1. NbHfCN (space group R3m, #160), neutral Nb antisite on the Hf site, supercell of 28 atoms: r²SCAN D(E) averaged from about 0.4 eV below to about 0.4 eV above E_F 0.297 states/eV per atom
2. (110)-oriented magnesium germanium diarsenide surface (space group I-42d, #122), 8.4 Å thin film: DFT-LDA ionisation energy 5.2 eV
3. Sr3AsBr3 (space group Pm-3m), neutral Br interstitial, 28-atom cell, from the pure elements: r²SCAN defect formation enthalpy ΔH_f -0.9 eV
4. NaPt3B (space group P6/mmm), neutral B vacancy, 30-atom cell: r²SCAN average outward relaxation of the first-neighbor shell around the defect -0.041 Å, maximum host-atom displacement Δr_max 0.116 Å
5. Ge3Si (space group Pmn21), In substituting for Si, 1 in 8: GFN1-xTB (tight binding) computed HOMO-LUMO gap 0.000 eV
6. GeSi5C5Sn (space group Cm, #8), neutral Si vacancy (site 5 of 5), 36-atom host supercell, chemical potentials taken from the elemental phases: PET-MAD-S 1.6 (machine-learned potential) defect formation enthalpy ΔH_f 0.8 eV
7. MoW2NbSe8 (space group Pmm2, #25), neutral W vacancy (site 2 of 2), supercell of 24 atoms: r²SCAN+rVV10 D(E) averaged from about 0.4 eV below to about 0.4 eV above E_F 0.588 states/eV per atom
8. Zn6S2Se3Te (space group Pm, #6): MACE-MPA-0 (machine-learned potential) bulk modulus K 55 GPa